Within PET-OMat-S+D3(BJ) (machine-learned potential), a 2D slab of Mo₂Ta₂O₁₁ (R-3m, #166) (number of layers: 2) is found to have a cleavage energy Ecl of 0.43 J m-2. A sheet of In2SbBi (P4mm) (4 layers) was studied in vdW-DF-cx, where its cleavage energy Ecl equals 0.80 J m-2. A 2D slab of ε-gallium monoselenide (number of layers: 4) was studied in PBE+D3(BJ), where its cleavage energy Ecl equals 0.30 J m-2. Within PET-OMat-S+D3(BJ) (machine-learned potential), a 2D slab of Re₃Te₂Se₂Br (P-1, #2) (number of layers: 2) is found to have a cleavage energy Ecl of 0.38 J m-2. A 2D slab of zirconium(IV) telluride (P-3m1, #164) (number of layers: 3) was studied in PBE+D3(BJ), where its cleavage energy Ecl equals 0.60 J m-2. Within PBE+D3(BJ), a 2D slab of SnNbS₄ (C2/m, #12) (1 ML) is found to have a cleavage energy Ecl of 0.42 J m-2. Within PBE+D3(BJ), a 2D slab of GaIn₂Se₃ (Cm, #8) (1 ML) is found to have a cleavage energy Ecl of 0.31 J m-2. Within rev-vdW-DF2, a sheet of TiOBr (Pmmn) (1 layer) (remark: doubtful) is found to have a cleavage energy Ecl of 0.23 J m-2. Within PET-OMat-S+D3(BJ) (machine-learned potential), a 2D slab of β-indium(II) selenide (number of layers: 3) is found to have a cleavage energy Ecl of 0.31 J m-2. A sheet of W2MoS3Se3 (Cm) (2 layers) was studied in PBE+D3(BJ), where its cleavage energy Ecl equals 0.57 J m-2. A 2D slab of BiSbSe₂Te (C2/m, #12) (number of layers: 2) was studied in PBE+D3(BJ), where its cleavage energy Ecl equals 0.42 J m-2. Within r²SCAN+D3(BJ), a sheet of CdCl2 (P-4m2) (2 layers) (remark: doubtful: the cell may not be fully relaxed) is found to have a cleavage energy Ecl of 0.20 J m-2.